Formula & Case & Theory & Remark & Result \\
\hline
α-cristobalite SiO2(101) with 4.9 single silanols per nm² & reaction O-Fe(iPr-amd)* + H2S → O-Fe(SH)* + HiPr-amd (co-reactant's ligand exchange; following O-H* + Fe(iPr-amd)2 → O-Fe(iPr-amd)* + HiPr-amd; the grafted Fe is bonded to one O and one OH of the surface; iPr-amd = N,N'-diisopropylacetamidinato), 1.63 nm² cell & rev-vdW-DF2//r²SCAN+rVV10 & r2SCAN+rVV10 missed its lab check on barriers & activation barrier (from the adsorbed state) 0.26 eV; transition-state energy (relative to the separated reactants) -0.33 eV; reverse barrier (from the adsorbed products) 1.18 eV; overall barrier (largest rise from any state to a later one, desorption included) 1.74 eV \\
otherwise Cl-covered Ge(001)-2×1 & reaction SiH3Cl(g) → SiH2Cl* + H* (dissociative adsorption) at the two atoms of one dimer (bare Ge and bare Ge), 2.56 nm² cell & rev-vdW-DF2//r²SCAN+rVV10 & r2SCAN+rVV10 missed its lab check on barriers & activation barrier (from the adsorbed state) 0.70 eV; transition-state energy (relative to the separated reactants) 0.18 eV; reverse barrier 1.53 eV \\